DFT results

Compound	Space group	System	Theory	Remark	Result
TaTi3Co2	Fmm2	-	GGA-PBEsol	-	V/N 14 A^3/atom
η-AuSn$_4$	Ccce, no. 68	-	r²SCAN	without LO-TO splitting	highest-frequency Γ mode without LO–TO splitting 136 cm^-1
Al$_3$PAs$_2$	P6$_3$mc, no. 186	-	r²SCAN	-	formation energy -0.7 eV/atom
MgCu$_3$B	Pm$\bar{3}$m, no. 221	-	vdW-DF3-opt1	without LO-TO splitting	highest-frequency Γ mode without LO–TO splitting 642 cm^-1
Ge$_3$S$_3$Se$_2$Te	P3m1, no. 156	with the lattice vectors of Hf$_3$S$_3$Se$_2$Te	r²SCAN+rVV10	-	electronic DOS in a window of about ±0.2 eV centered on the Fermi energy 0.209 states/eV per atom
Na$_3$Ba$_2$CaP$_2$Bi	Amm2, no. 38	-	r²SCAN	without LO-TO splitting	highest-frequency Γ mode without LO–TO splitting 220 cm^-1
ZnCo$_2$Ga	Fm$\bar{3}$m, no. 225	-	SOGGA	-	V/N 11 A^3/atom
hexagonal Pd$_2$Ge	P$\bar{6}$2m, no. 189	-	r²SCAN	without LO-TO splitting	highest-frequency Γ mode without LO–TO splitting 236 cm^-1
Hg$_2$Zn$_3$Se$_4$Te	R3m, no. 160	under biaxial strain of -1% in the (0001) plane	Stillinger-Weber (force field)	-	lowest q = 0 optical phonon frequency ν$_{opt}$ (minus sign if imaginary) 31.15 cm^-1
TaIr	Cmcm, no. 63	-	MACE-MPA-0 (machine-learned potential)	-	bulk modulus 272 GPa
Ba$_4$SeS$_3$I$_4$	C2, no. 5	-	PET-OMat-S (machine-learned potential)	-	V/N 39 A^3/atom
HgGaBr	P3m1, no. 156	-	vdW-DF-cx	-	formation energy -0.4 eV/atom
MgCdHg$_2$Te$_4$	P$\bar{4}$2m, no. 111	-	GGA-PBEsol	without LO-TO splitting	highest-frequency Γ mode without LO–TO splitting 244 cm^-1
Cu3PSe4	P-43m	-	r²SCAN	-	formation energy -0.2 eV/atom
Ti3Zr3Au2	R32	-	rev-vdW-DF2	doubtful: it includes the strain energy of another functional's geometry	formation energy -0.4 eV/atom
LaSc$_3$S$_4$	Pm$\bar{3}$m, no. 221	+1.5% equibiaxial strain in (001), other strain components zero	HSE	-	lowest q = 0 optical phonon frequency ν$_{opt}$ (minus sign if imaginary) 89.26 cm^-1